Computed values

* CoTiNi$_{2}$N (P4/mmm): vdW-DF-cx mean density of states in a window of roughly ±0.4 eV centred on E$_{F}$ 1.381 states/eV per atom, maximum site-projected spin moment 0.001 Bohr magnetons
* TiSi (P4/mmm): DFT-r2SCAN (remark: without LO-TO splitting) highest phonon wavenumber at q = 0 (without LO–TO splitting) 368 cm-1
* KSeO$_{2}$Cl (P2$_{1}$/m): DFT-HSE06 m$_{e}$* 0.55 mₑ
* Mo$_{2}$C (R$\bar{3}$m): DFT (LDA) mean atomic volume 12.0 A^3/atom